| Crystal | Case | Theory | Remark | Energy of the transition state relative to the gas-phase reactant [eV] |
|---|---|---|---|---|
| the reaction CO* → C* + O* on Mo(110) precovered with 8.9 Cl per nm² | 1.12 nm² cell | rev-vdW-DF2 | this method missed its lab check on clean surfaces' barriers; the barrier may be too high, as the path starts above the reactants' lowest state; any barrier to entering the layer is left out | 0.25 |